Computed values

Pt(111)/wz-Al0.67Sc0.33N(0001)/Pt(111) heterostructure under short-circuit conditions, fcc platinum constrained to the film's in-plane cell, ordered alloy 12 cationic layers thick with minority cations along zigzag chains, one domain, sharp interfaces, polarization directed away from the electrode next to the first layer
functional: r2SCAN+rVV10
remark: not checked against measurements
average atoms-in-molecules (AIM) charge per cation in cation layer 7: 2.23 e
average atoms-in-molecules (AIM) charge per cation in cation layer 8: 2.23 e
average atoms-in-molecules (AIM) charge per cation in cation layer 9: 2.23 e
average atoms-in-molecules (AIM) charge per cation in cation layer 10: 2.23 e
average atoms-in-molecules (AIM) charge per cation in cation layer 11: 2.23 e
average atoms-in-molecules (AIM) charge per cation in cation layer 12: 2.19 e

short-circuited TaN(111)/Pca2_1-Hf0.5Zr0.5O2(001)/TaN(111) heterostructure with each electrode terminated by its Ta plane, 8 cation planes thick, ordered alloy, rock-salt TaN strained to fit the film, abrupt single-domain model, polarization counted from cubic fluorite, planes counted from the interface that the polarization points away from
functional: r2SCAN+rVV10
remark: not checked against measurements; an electrode reconstructed
average atoms-in-molecules (AIM) charge per cation in cation layer 7: 2.66 e
average atoms-in-molecules (AIM) charge per cation in cation layer 8: 2.16 e

a shorted capacitor of polar (Pca21) Hf0.5Zr0.5O2 (001) between Ti-ended TiN(111) electrodes, 8 cation planes thick, ordered alloy, rock-salt TiN strained to fit the film, abrupt single-domain model, polarization counted from cubic fluorite, with 1 O removed for each outermost cation at its top interface, polarized toward the top interface, planes counted from the interface that the polarization points away from
functional: r2SCAN+rVV10
remark: not checked against measurements
average atoms-in-molecules (AIM) charge per cation in cation layer 7: 2.62 e
average atoms-in-molecules (AIM) charge per cation in cation layer 8: 1.19 e